Calculated properties

We ran r²SCAN on a thin (110)-oriented layer of PdAsSe (about 9 Å thick, with S for the outermost Se) and found that its work function is 5.2 eV. When the (001) surface of BaNi2As2 (C2/m) (3.9 Å film) is calculated with GGA-PBE, the work function is 4.4 eV. We ran GGA-PBE on the (10-10) surface of W2Mo (P-3m1) (15.4 Å film) and found that its work function is 3.8 eV. We ran GGA-PBEsol on Hf₄AgCu(100) surface (C2/m) (22.7 Å film) and found that its work function is 4.0 eV. When WGeSi(110) surface (I4mm) (9.2 Å film) is calculated with GGA-PBEsol, the work function is 4.5 eV. We ran GGA-PBE on rhombohedral GeSb₂Te₄(10-11) surface (7.5 Å film) and found that its work function is 4.9 eV. We ran GGA-PBE on a (111) film of LuGa3 (about 10 Å thick, with Al for the outermost Ga) and found that its work function is 4.2 eV. We ran r²SCAN on VWSi₄(110) surface (C2/m) (11.7 Å film) and found that its work function is 5.0 eV. When Hf₂VCN₂(010) surface (Imm2) (6.6 Å film) is calculated with r²SCAN+rVV10 (remark: doubtful), the work function is 3.0 eV. We ran GGA-PBEsol on Ag₂CuSn(100) surface (Pmn2₁) (9.2 Å film) and found that its work function is 4.5 eV. We ran GGA-PBEsol on a Cd dopant on a Sb site (Cd_Sb) in a sheet of BiSbTe₃ (1 in 4) (remark: doubtful) and found that its work function is 5.2 eV. We ran DFT-LDA on the (10-10) surface of ZnGeN2 (R-3m) (4.3 Å film) and found that its work function is 5.0 eV.